Simulation summary

Within HSE06, MgCu7S5Se3 (P3m1) (+1% biaxial strain in the (0001) plane) is found to have a density of states within about 0.4 eV of the Fermi energy of 0.613 states/eV per atom.
Ti5Ni4Al intermetallic (P4/mmm) was studied in BLYP (remark: doubtful: it includes the strain energy of another functional's geometry), where its enthalpy of formation equals -0.36 eV/atom.
Li2NbVSe4 (P-6m2) was studied in r2SCAN, where its calculated lowest direct bandgap equals 0.477 eV.
VCo intermetallic (P4/nmm) was studied in r2SCAN, where its enthalpy of formation equals -0.11 eV/atom.
Pb4HgSe5 (lead mercury selenide) (I4/mmm) was studied in r2SCAN, where its density of states within about 0.2 eV of the Fermi energy equals 0.050 states/eV per atom.
U2Cu4Bi5 intermetallic (I4/mmm) was studied in r²SCAN+SOC (remark: not the ground state), where its net magnetic moment μ equals 0.45 μ_B/atom.
Within r2SCAN, Ge1 Mg1 O6 Te1 (P312) is found to have a calculated electronic band gap of 3.47 eV.
Within r2SCAN, Bi2 O2 Se3 Sr2 (C2/m) is found to have a directional harmonic mean hole mass ⟨1/mh*⟩⁻¹ of 0.445 m_e.
S4 Ta2 Te2 W1 (P3m1) was studied in HSE06+D3(BJ), where its density of states within about 0.2 eV of the Fermi energy equals 0.512 states/eV per atom.
As measured, Kr (solid, Fm-3m) at ambient pressure has an electron mass of 0.5 m_e (from Wannier series of methyl iodide impurity, impurity absorption spectra). Kr (P63/mmc) (at a pressure of 2 GPa) was studied in r²SCAN+D3(BJ), where its conduction-band effective mass equals 0.40 m_e.
Within PET-OMAD-S (machine-learned potential), Cu4In2Sn (R-3m) (remark: doubtful: it relaxed to a cell whose proportions differ from the given one's by over 8%) is found to have a V/N of 16.8 Å^3/atom.
Within HSE06, MnVSe3 (P21/m) (+2.25% biaxial strain in the (001) plane, other dimensions held) is found to have a calculated electronic band gap of 0.00 eV.
Within mBEEF, Ca2MgHgAs4 (calcium magnesium mercury arsenide) (I-4m2) is found to have a density of states within about 0.2 eV of the Fermi energy of 0.115 states/eV per atom.
Within WC, YNiIn (P-62m) is found to have a density of states within about 0.2 eV of the Fermi energy of 0.811 states/eV per atom.
As3 Bi1 La4 Mg4 O2 (Amm2) was studied in MACE-MPA-0 (machine-learned potential), where its minimum optical phonon frequency ω_min at the Γ point (imaginary modes negative) equals -33.79 cm^-1.
Within HSE06, La2CrIr3P4 (P-4m2) is found to have a density of states within about 0.2 eV of the Fermi energy of 0.241 states/eV per atom, a near-EF spin polarization of -0.64 % and a maximum spin magnetic moment on a single atom of 3.373 Bohr magnetons.
Co7Pt (Fm-3m) (+3% biaxial strain in the (001) plane) was studied in PBEsol (remark: doubtful), where its ΔE vs. the undeformed cell equals 16.77 meV/atom.
Cd3Sn3S4Se2 (C2/m) was studied in HSE06, where its calculated lowest direct bandgap equals 1.030 eV.
LaPbBi2 intermetallic (P4/mmm) was studied in r²SCAN+rVV10 (remark: doubtful), where its density of states within about 0.2 eV of the Fermi energy equals 0.587 states/eV per atom and its avg. Fermi velocity vF equals 7.120 10⁵ m/s.
Y4PtTe3 (Cmmm) was studied in PBEsol, where its enthalpy of formation equals -1.33 eV/atom.
Co4Si (cobalt silicide) (I4/m) (FM configuration) was studied in LDA, where its net magnetic moment μ equals 0.81 μ_B/atom.
Pt10PbGe (platinum lead germanide) (Pmmm) was studied in r2SCAN, where its enthalpy of formation equals -0.07 eV/atom.
CdBiAsO5 (P-1) (+3% biaxial strain in the (001) plane) was studied in LDA (remark: doubtful), where its directional harmonic mean hole mass ⟨1/mh*⟩⁻¹ equals 3.944 m_e.
Within HSE06, BaAg2Sn3 intermetallic (P6/mmm) is found to have a V/N of 27.1 Å^3/atom.